crystal	case	functional	remark	⁶⁹Ga Fermi-contact hyperfine constant [MHz]	smallest-magnitude principal component of the ⁶⁹Ga HFC tensor [MHz]	intermediate-magnitude ⁶⁹Ga A-tensor principal component [MHz]	⁶⁹Ga hyperfine tensor eigenvalue of greatest magnitude [MHz]
non-crystalline Ga₂O₃	Ga atom (neighbours O at 1.85, 1.85, 1.89 and 1.91 Å; nearest metal Ga at 2.99 Å; 4.38 Å from the defect) at an O vacancy (charge +1; the missing O was bonded to 3 Ga; nearest metals Ga at 1.8 Å, Ga at 1.9 Å, Ga at 2.6 Å, Ga at 3.1 Å and Ga at 3.5 Å)	HSE06 on r2SCAN geometries	not checked against measurements; a learned potential made the glass; this method's Ga and In couplings were 30 to 70% too small in two measured radicals; the isotropic part lacks core polarization; this form is never the stable one in HSE06	77.0	73.3	73.8	83.9
a-Ga-Zn-O (cation ratio Ga:Zn = 5:1)	Ga atom (neighbours O at 1.88, 1.89, 1.90 and 2.10 Å; nearest metal Ga at 2.74 Å; 1.93 Å from the defect) with the most spin in its sphere at an O vacancy (charge +1; the missing O was bonded to 3 Ga and 1 Zn; nearest metals Ga at 1.6 Å, Ga at 1.9 Å, Zn at 2.6 Å, Ga at 2.8 Å and Ga at 3.6 Å)	HSE06 on r2SCAN geometries	not checked against measurements; a learned potential made the glass; this method's Ga and In couplings were 30 to 70% too small in two measured radicals; the isotropic part lacks core polarization; this form is never the stable one in HSE06	1034	978	979	1145
amorphous InGaZnO4 of low density (5.24 g/cm³)	Ga atom (neighbours O at 1.88, 1.94, 2.00 and 2.04 Å; H at 1.59 Å; nearest metal Zn at 3.06 Å; 1.59 Å from the defect) at an O vacancy holding one H (charge 0; as H on metal; the missing O was bonded to 2 Ga and 1 Zn; nearest metals Ga at 1.8 Å, Ga at 2.0 Å, Zn at 2.3 Å, In at 3.4 Å and In at 3.9 Å)	LAK on r2SCAN geometries	not checked against measurements; a learned potential made the glass; it may ionize in a larger cell; the isotropic part lacks core polarization; this form is never the stable one in HSE06	302	288	288	329